DFT results

AcAsO in Cmcm by DFT-r2SCAN → number of electrons in occupied 4p states per As atom 3.3, As 4p-band center vs. E_F (occupied states) -2.69 eV, number of electrons in occupied 2p states per O atom 4.6, O 2p-band center vs. E_F (occupied states) -3.36 eV
PdY2Sb2 in P6_3mc by r2SCAN+rVV10 → solar absorptance of an opaque sample 53 %, visible light transmittance of a 10 nm film 29 %, hyperbolic bandwidth 0.00 eV, average interband dielectric loss factor ε″ over the 800–2500 nm band 13
Mn2PbF8 in I-42m by r2SCAN+U → effective mass of electrons 1.90 m_0
AgTlGeSe3 in P2_1/m by r2SCAN+rVV10 → volume 26.5 Å³ per atom
LaAg6In6 in Immm by DFT-r2SCAN → worst-axis ρ_0λ 21.2 ×10⁻¹⁶ Ω m²
NiZr2 in Pnma by DFT-r2SCAN → worst-axis ρ_0λ 29.1 ×10⁻¹⁶ Ω m²
CoCsC4O4 in I-4 by DFT-HSE06 → theoretical band-gap energy 5.06 eV
TaPbS2 in P6_3/mmc by DFT-r2SCAN → bulk modulus 78 GPa
Al3Au4Cu2 in C2/c by DFT-r2SCAN → number of electrons in occupied 3d states per Cu atom 9.8, Cu 3d-band center vs. E_F (occupied states) -3.38 eV, number of electrons in occupied 5d states per Au atom 9.6, Au 5d-band center vs. E_F (occupied states) -5.51 eV, number of electrons in occupied 3p states per Al atom 2.5, Al 3p-band center vs. E_F (occupied states) -4.53 eV
PdIrYGe2 in I-4m2 by DFT-r2SCAN → plasma frequency 3.42 eV, root-mean-square Fermi velocity 4.29 ×10⁵ m/s, ρ_0 × λ 19.7 ×10⁻¹⁶ Ω m², lowest plasma frequency ω_p 3.20 eV, largest principal plasma frequency 3.83 eV, ρ_0λ along the best axis 17.6 ×10⁻¹⁶ Ω m²
ZnRuCa in Imma by DFT-r2SCAN → stiffness coefficient c44 61.9 GPa, stiffness coefficient c55 47.6 GPa, stiffness coefficient c66 40.2 GPa
Ag2ScInS4 in I-4 by DFT-HSE06 → theoretical band-gap energy 2.61 eV
V3Ta2Si in P6_3/mmc by DFT-r2SCAN → number of electrons in occupied 5d states per Ta atom 4.1, Ta 5d-band center vs. E_F (occupied states) -1.83 eV, number of electrons in occupied 3d states per V atom 4.0, V 3d-band center vs. E_F (occupied states) -1.48 eV, number of electrons in occupied 3p states per Si atom 3.1, Si 3p-band center vs. E_F (occupied states) -3.67 eV
MgMnTe4 in P21/c by r2SCAN+rVV10 → magnitude of the Mn quadrupole coupling constant 5.67 MHz, highest nuclear quadrupole resonance frequency of manganese 1.70 MHz
CaK2AtO6 in Fm-3m by DFT-r2SCAN → closest At–O contact distance 1.98 Å, closest Ca–O contact distance 2.29 Å, closest K–O contact distance 3.02 Å
Fe4ZrSc2Ge4 in Immm by DFT-r2SCAN → density 6.66 g/cm3